DFT results

crystal  system  theory  remark  transition level above valence band of Si0.5Ge0.5 (+1/0) [eV]
V_Si near the SiO<sub>2</sub>/Si<sub>0.5</sub>Ge<sub>0.5</sub>(001) interface (Si<sub>0.5</sub>Ge<sub>0.5</sub> strain-relaxed)  4.9 Å deep in Si<sub>0.5</sub>Ge<sub>0.5</sub> from interface 2, site coordinated by 2 Ge and 2 Si  HISS  one site in one model; one charge is only metastable; not converged with the cell's size; the same calculation in HSE06 missed its lab check  -0.04